DFT results

Task: estimate the scalar-relativistic ωB97M-V result for a single gas-phase pair of neutral As and Kr atoms (lowest electronic state found, head-on collision, vs. center-of-mass energy) (remark: not checked against measurements).
Answer: distance of closest approach (at 1 eV) 2.627 Å, distance of closest approach (at 3 eV) 2.092 Å, distance of closest approach (at 10 eV) 1.710 Å, distance of closest approach (at 30 eV) 1.416 Å, distance of closest approach (at 100 eV) 1.102 Å and distance of closest approach (at 300 eV) 0.837 Å